DFT results

DFT-PBEsol gives the (100) surface of Ca2CuO2Cl2 (space group I4/mmm) (3.8 Å film) a work function φ of 5.31 eV.

DFT-PBEsol predicts that AuAlAsBr (space group Cc, monoclinic) has a mean atomic volume of 27.8 Å³/atom.